First-principles data

hydrogen interstitial (H_i) in low-density amorphous InGaZnO4, density 5.53 g/cc, average of all samples | HISS + transition-state theory with r²SCAN prefactors (remark: a learned potential made the glass; the activation energy is too high, to judge by measurements) | activation energy of the defect diffusion coefficient, charge +1, 100–400 °C: 1.40 eV
aqueous-phase F⁻ attack that cleaves the Si–N bond of the SiN_x model cluster SiF3-NHSiH3, 3 additional explicit H₂O, etchant at 1 mol L⁻¹, associative reaction path | ωB97M-V/C-PCM//B3LYP-D4 (remark: this method missed its lab check) | Gibbs free energy of the reactant complex relative to the separated reactants at 25 °C: 23.7 kJ mol⁻¹ | Gibbs free energy at 25 °C of adduct intermediate Int1 referenced to the infinitely separated reactants: -36.1 kJ mol⁻¹ | G(TS2) − ΣG(isolated reactants) for the Si–O bond-forming step at 25 °C: -7.1 kJ mol⁻¹ | ΔG of the second intermediate vs. separated reactants (adduct, 25 °C): -10.0 kJ mol⁻¹ | ΔG‡ of TS3 (step with 2 H transfers) with respect to the separated reactants at 25 °C: 12.2 kJ mol⁻¹ | Int3 adduct free energy vs. free reactants (25 °C): -57.2 kJ mol⁻¹
amorphous 3:1:2 indium-gallium-zinc oxide, O atom (of a hydroxyl; neighbours Zn at 1.94 Å (which has 4 O), Zn at 2.11 Å (4 O), In at 2.30 Å (6 O); H at 0.975 Å; 0.98 Å from the defect) at interstitial H (charge +1; as a hydroxyl; nearest metals Zn at 2.3 Å, Zn at 2.5 Å, Zn at 2.5 Å, In at 2.6 Å and In at 2.7 Å) | r2SCAN (remark: such values missed their lab check; a learned potential made the glass) | nuclear quadrupole coupling constant C_Q of ¹⁷O: -5.32 MHz | EFG asymmetry parameter η: 0.50
an isolated pair of neutral Mn and Kr atoms, lowest electronic state found, relative to the separate atoms | scalar-relativistic MP2 (remark: not checked against measurements; less sure, as one determinant describes the pair poorly) | E_int at R = 1.5 Å: 16.71 eV
tetragonal (P42/nmc) ZrO2 with Al on 12.5% of the cation sites and compensating vacancies on 3.12% of the O sites, with the dopants filling adjacent cation planes in turn, normal to the polar phase's a axis, Zr28Al4O62 supercell, zero stress | r²SCAN+rVV10 (remark: not checked against measurements) | pseudocubic lattice parameter, shortest axis: 5.049 Å | intermediate pseudo-cubic cell parameter: 5.070 Å | largest of the three pseudocubic cell lengths: 5.171 Å
pseudomorphic Pt overlayer on clean TiN(100), film thickness 1 ML | r²SCAN+rVV10 | work function Φ: 4.61 eV | nearest-neighbour distance between first-layer atoms and substrate Ti atoms: 2.30 Å | mean Bader charge per first-layer atom: -0.38 e | abs(μ_spin) per atom (Hirshfeld, top layer): 0.00 Bohr magnetons | d-band center of the top layer relative to the Fermi level: -2.09 eV
the aqueous oxidation of the Ge-H bond of GeH(GeH3)F-H (a cluster model of germanium) by HO2⁻, 3 further explicit waters, etchant at 1 mol/L, multistep oxidation | ωB97M-V/SMD//B3LYP-D4 (remark: this method missed its lab check) | Gibbs free energy of the reactant complex relative to the separated reactants at 25 °C: 22.7 kJ mol⁻¹ | relative Gibbs free energy of TS1 (Ge-O bond forming and 2 H transfers, 25 °C, separated reactants set to zero): 31.8 kJ mol⁻¹ | relative Gibbs energy of the intermediate adduct (25 °C, separated reactants taken as zero): -13.3 kJ mol⁻¹ | product-complex free energy at 25 °C, referenced to the free reactants: -388.0 kJ mol⁻¹
AlCl3 adsorbed on bare β-Ga2O3(010), coverage 0.73 per nm², intact | rev-vdW-DF2//r²SCAN+rVV10 (remark: not checked against measurements; the surface is metastable, as it has a lower form; at best metastable, as a reacted form is lower in r2SCAN+rVV10) | adsorption energy E_ads, with ½ E(Al2Cl6) as the adsorbate reference: -2.57 eV
zinc blende GaAs (F-43m, cubic), molybdenum at the gallium position (MoGa), defect charge of -1 | r2SCAN | isotropic on-site force constant of Mo: 18.1 eV/Å²
NiSi (Pnma, orthorhombic), unsupported 0.17-nm-thick nanosheet with (010) faces, made, 1-atomic-layer slab, [001] transport direction, 300 K | r2SCAN (remark: not checked against measurements; as cut, the layer is separate chains rather than a bonded sheet; partly reconstructed from the ideal cut) | Sharvin conductance per unit width: 1.98 G₀/nm | area-normalized ballistic conductance: 0.919 ×10¹⁵ S/m² | bulk-normalized ballistic conductance per area: 1.83 | σ/σ_bulk in the constant relaxation time approximation with τ = τ_bulk: 1.19
the gas-phase reaction AlMe2(CF3) → AlMe2 + CF3 | PBE0-D3(BJ) (remark: not checked against measurements) | ΔH_diss(298 K) of the bond: 320.9 kJ mol⁻¹ | entropy of reaction, ΔS_rxn (T = 298 K, P = 1 bar): 154 J/(mol K)
180° domain wall on (010) in polar orthorhombic (Pca21) Hf0.5Zr0.5O2, with the tetragonal pattern reversed and the polar layers shifted by half a cell, cations ordered in planes that alternate along c, at -1% biaxial strain across the polar axis | r²SCAN+rVV10 (remark: not checked against measurements) | calculated VBM–CBM gap (of a single domain, on the supercell's k-mesh): 4.53 eV | calculated VBM–CBM gap (with the walls, on the supercell's k-mesh): 4.20 eV | VBM position relative to the single-domain VBM: 0.20 eV | conduction band minimum relative to that of a single domain: -0.13 eV
alpha-quartz SiO2 (P3221), F on O's site, net spin 1 μB at charge 0 and 0 μB at charge -1, in a metastable form at charge 0 | r²SCAN + one-dimensional multiphonon theory with HSE06 coupling (remark: one charge is never the lowest (negative U); it has rearranged away from the named sites; one vibration describes it poorly; other routes probably dominate; such values missed their lab check badly, and real capture can be far faster) | direct multiphonon-emission cross section for valence-band hole capture at 300 K, q = -1: 4.1e-16 cm²
gas-phase dissociative ionization e⁻ + CF2=CH → CF2⁺ + CH + 2 e⁻, parent molecule: 2,2-difluorovinyl radical | r²SCAN-D4//ωB97X-D3(BJ) (remark: not checked against measurements) | thermodynamic threshold energy at 0 K: 16.40 eV
a-Al2O3 with 7.2 F/nm², reaction MoO2Cl2 → MoO2Cl* + Cl* at a full inhibitor layer of aniline (bound by aniline → aniline*; 0.9 per nm²), lateral cell area 1.11 nm², under 10 Pa of gas | transition-state theory on rev-vdW-DF2//r²SCAN+rVV10 (remark: not checked against measurements; from a constrained structure, not a true saddle; in the adsorbed product the ligand only bridges to the surface; one patch of a glass that a learned potential made; the constraint may raise the top; the product can fall back, so it assumes a further step that takes 1 s; the slab has a lower form; with estimated vibrations) | log10 of the net rate per site in s⁻¹ at 250 °C, for this reaction in the absence of competing ones: -10.0 | log10 of the net rate per site in s⁻¹ at 400 °C, for this reaction in the absence of competing ones: -10.8 | log10 of the net rate per site in s⁻¹ at 550 °C, for this reaction in the absence of competing ones: -11.2
transfer of one hydrogen atom from adsorbed CH2C(CH)CH2 to the Mo/N-terminated β-Mo2N(001) surface to leave adsorbed CH2C(C)CH2 | rev-vdW-DF2 (remark: this method missed its lab check; the program warned about an electronic state) | reaction barrier measured from the adsorbed reactant: 0.19 eV
O vacancy with added N near the HfO2/Si(001) interface, 0.3 Å into the amorphous HfO2 from interface 1, the upper (001) face of Si against HfO2 | r2SCAN (remark: one site in one model; includes a wider rearrangement of the stack; not checked against measurements) | E_bind of N (isolated-atom reference, positive = stable against loss of the atom), same charge +1 with and without the atom: 7.81 eV
aqueous acid–base equilibrium [Zn(C3H2O4)(H2O)4] ⇌ H⁺ + [Zn(C3H2O4)(OH)(H2O)3]⁻, ligand, in any protonation state: malonate | ωB97M-V/C-PCM//B3LYP-D4 with no outer waters and a literature proton hydration energy (remark: the same calculation in ωB97M-V/SMD missed its lab check) | acid dissociation constant (pKa) at 25 °C: 11.4
acetone adsorbed on bare Si(100), with buckled dimers (p(2×2)), coverage 0.85 × 10¹⁴ cm⁻², molecular state | r²SCAN+rVV10 (remark: this method missed its lab check) | adsorption energy (negative if bound): -2.26 eV
amorphous In-Ga oxide (In:Ga = 3:1), O atom (bonded to 1 In and 2 Ga; 3.13 Å from the defect) at an O vacancy (charge +2; the missing O was bonded to 2 In and 1 Ga; nearest metals In at 2.5 Å, In at 2.6 Å, Ga at 2.9 Å, Ga at 3.1 Å and In at 3.5 Å) | r2SCAN (remark: such values missed their lab check; a learned potential made the glass) | nuclear quadrupole coupling constant C_Q of ¹⁷O: 5.07 MHz | EFG asymmetry parameter η: 0.35
bare Ru(0001), reaction Ru(EtCp)(dmpd) → C14H19Ru* + H* (by C-H scission; Ru(EtCp)(dmpd) = (2,4-dimethylpentadienyl)(ethylcyclopentadienyl)ruthenium) at a full inhibitor layer of pyridine (bound by pyridine → pyridine*; 2.5 per nm²), less one molecule per cell,, 1.57 nm² cell | optB88-vdW//r²SCAN+rVV10 (remark: not checked against measurements) | reaction energy from the separated reactants to the adsorbed products: -1.51 eV
Al(CH3)BrCl* → Al(CH3)Br* + Cl* on the Al-terminated Al3Ta(110) surface | rev-vdW-DF2 (remark: this method puts whole depositions too far uphill) | energy change of the surface reaction, each species adsorbed on its own: 0.46 eV
a-In-Zn-O (In:Zn = 1:5) containing an H_i defect, charge +1 (hydroxyl), O–Zn bond lengths 2.00, 2.00 and 2.02 Å, H to next O 1.54 Å | r2SCAN (remark: a learned potential made the glass; this method's wavenumbers just missed their lab check) | harmonic vibrational frequency of the O-H stretch: 2591 cm^-1 | O–H distance: 1.022 Å | Bader charge on H: 0.62 e
electron ionization of gaseous CF3CH2OH with neutral loss of CF3CH2 to leave OH⁺ and 2 free electrons, parent molecule: 2,2,2-trifluoroethanol | PBE0-D3(BJ)//ωB97X-D3(BJ) | thermodynamic threshold energy at 0 K: 16.87 eV